| crystal | case | method | remark | lower limit of [log10 R_uptake(bare Si) − log10 R_uptake(dried SiO₂)] at 400 °C | lower limit of [log10 R_uptake(bare Si) − log10 R_uptake(dried SiO₂)] at 500 °C | lower limit of [log10 R_uptake(bare Si) − log10 R_uptake(dried SiO₂)] at 600 °C | upper limit of log10 S at 400 °C (S = uptake rate on bare Si divided by that on dried SiO₂) | upper limit of log10 S at 500 °C (S = uptake rate on bare Si divided by that on dried SiO₂) | upper limit of log10 S at 600 °C (S = uptake rate on bare Si divided by that on dried SiO₂) |
|---|---|---|---|---|---|---|---|---|---|
| bare Si(100), with buckled dimers (p(2×2)) versus dried amorphous SiO2, with strained, exposed Si and 1.4 free OH per nm² | initial uptake of methylsilane with no inhibitor, precursor at 10 Pa | transition-state theory on rev-vdW-DF2//r2SCAN+rVV10 (no better than guessing on published processes) | this method missed its lab check on sticking probabilities; first steps on ideal surfaces, not a film's selectivity; one patch of a glass that a learned potential made; the limits are for a further step that takes 1 s or no time; the slab has a lower form; this approach missed its lab check on selectivity; uptake on bare Si may be too low | 2.1 | 1.6 | 0.2 | 3.7 | 4.6 | 6.0 |